Calculated properties

## Ca2Zn2SiGe (P-6m2)
PET-OMAD-S (machine-learned potential) results
wavenumber of the lowest-lying optical phonon at the Brillouin zone centre (negative if imaginary): 58.89 1/cm

## Cd$_{4}$Se$_{2}$STe (Cmmm, No. 65)
r2SCAN results
remark: doubtful
wavenumber of the lowest-lying optical phonon at the Brillouin zone centre (negative if imaginary): -33.20 1/cm